* bare (0001)-oriented α-Al₂O₃ substrate, ordered monolayer of the phosphonic acid C12H11O3P (R-PO(OH)2 → RPO3H* + H*, R = biphenyl-4-yl, H* on a surface anion), 5.11 molecules per nm², 2 per cell: BEEF-vdW on rev-vdW-DF2 geometries (remark: this kind of calculation missed its lab check; such changes were mostly too negative; protons moved, so the layer isn't quite the equation's product; includes a rearrangement of the surface) surface-dipole contribution to the work function change on coating (vacuum-level step, no band bending) -0.13 eV
* bare Ru(0001), ordered monolayer of the phosphonic acid C8H19O3P (R-PO(OH)2 → RPO3H* + ½ H2, R = octyl), 3.97 molecules per nm², 1 per cell: BEEF-vdW on rev-vdW-DF2 geometries (remark: this kind of calculation missed its lab check; such changes were mostly too negative) work function change upon coating -2.32 eV
* pristine m-HfO₂(1̄11), ordered monolayer of the amine C6H7N (R-NH2 → RNH2*, R = phenyl), 2.29 molecules per nm², 1 per cell: rev-vdW-DF2 (remark: this kind of calculation missed its lab check; such changes were mostly too negative) surface-dipole contribution to the work function change on coating (vacuum-level step, no band bending) -1.23 eV
* (110) face of bare tungsten, ordered monolayer of the amine C18H39N (R-NH2 → RNH2*, R = octadecyl), 4.72 molecules per nm², 1 per cell: r2SCAN+rVV10 on rev-vdW-DF2 geometries (remark: this kind of calculation missed its lab check; such changes were mostly too negative) work function change upon coating -3.11 eV